Computed values

1. IrAsSe (Pmn21): r2SCAN+rVV10 crystal density 10.51 g cm⁻³, signed distance to the hull of all other phases (positive above) 40 meV/atom, cohesion energy 5.04 eV atom⁻¹; vs lab value: IrAsSe (pyrite type, Pa-3): density = 10.97 g/cm³ (298 K, X-ray density)
2. NaW2O5(AsO4) (P2_12_12_1): DFT-r2SCAN crystal density 5.71 g cm⁻³, signed distance to the hull of all other phases (positive above) -4 meV/atom, cohesion energy 5.55 eV atom⁻¹
3. Zr3O (P63/mcm): DFT-r2SCAN shear modulus 36 GPa, elastic modulus 99 GPa
4. Ti2GeSi (Pmn2_1): DFT-r2SCAN net magnetization 0.00 μB per atom
5. Dy4O5S (P-3m1): G0W0 with the Bethe-Salpeter equation (from r2SCAN) (remark: estimated for the indirect exciton, with the direct one at 4.80 eV; 4f levels left out) calculated G0W0+BSE optical gap 4.68 eV
6. Cu3TaTe4 (Fmm2): r2SCAN+rVV10 crystal density 7.09 g cm⁻³, signed distance to the hull of all other phases (positive above) 73 meV/atom, cohesion energy 4.07 eV atom⁻¹
7. SrBi3 (Pm-3m): r2SCAN+rVV10 cell volume per atom 31.6 Å^3/atom
8. Ac2Te3 (Pnma): r2SCAN+rVV10 crystal density 7.42 g cm⁻³, cohesion energy 4.96 eV atom⁻¹